Computed values

Calculations on PtCu3 (space group Pm-3m, #221) with DFT (r2SCAN) yield a lattice parameter a of 3.684 Å, a theoretical density of 12.81 g/cm³ and an avg. NN distance rNN of 2.605 Å. Experimentally, PtCu3 (Pm-3m) has a = 3.682 Å (ordered Cu3Au type).
With DFT (PBEsol), we obtain for Ti6PdIn (space group Pm-3, #200) (remark: without LO-TO splitting) an ω_max(Γ) of 304 1/cm.